Computed values

We ran TPSS on CuBiF4 (space group R-3m) and found that its heat of formation is -1.76 eV/atom.
When SnPbCu2Te4 (space group I-4) is calculated with PBE+D3, the heat of formation is -0.14 eV/atom.
We ran r2SCAN on TlCsGe2Cl6 (space group P4/mmm) (remark: doubtful: it includes the strain energy of another functional's geometry) and found that its heat of formation is -1.25 eV/atom.
We ran PBEsol on SrMg2Bi2 (space group P-3m1) and found that its heat of formation is -0.62 eV/atom.
When Zn5S4Te (space group R3m) is calculated with r²SCAN+D4 (remark: doubtful: it includes the strain energy of another functional's geometry), the heat of formation is -0.88 eV/atom.
When Al4PAs2Sb (space group R3m) is calculated with PET-MAD-S 1.6 (machine-learned potential), the heat of formation is -0.51 eV/atom.
When ZrHfBa2O6 (space group P4/mmm) is calculated with r2SCAN, the heat of formation is -3.70 eV/atom.
When Al3PAs2 (space group Cmc2_1) is calculated with r2SCAN, the heat of formation is -0.66 eV/atom.
We ran r²SCAN+rVV10 on CoZrGe2Si2 (space group C2) and found that its heat of formation is 0.00 eV/atom.
When LuLaMgO4 (space group I4mm) is calculated with r²SCAN+rVV10 (remark: doubtful: it includes the strain energy of another functional's geometry), the heat of formation is -3.48 eV/atom.
When HgCd2STe2 (space group P3m1) is calculated with RPBE, the heat of formation is -0.33 eV/atom.
When M'-LuTaO4 (space group P2/c) is calculated with WC, the heat of formation is -3.48 eV/atom.
We ran PBE on Sn2CGe (space group Cm) (remark: doubtful: it includes the strain energy of another functional's geometry) and found that its heat of formation is 0.64 eV/atom.
When ScNbB4 (space group P6/mmm) is calculated with PBEsol, the heat of formation is -0.96 eV/atom.
We ran LAK on Bi2Ag (space group P6/mmm) (remark: doubtful: it includes the strain energy of another functional's geometry) and found that its heat of formation is 0.33 eV/atom.
We ran PET-OMat-S (machine-learned potential) on L10 NiCu (space group P4/mmm) and found that its heat of formation is 0.04 eV/atom.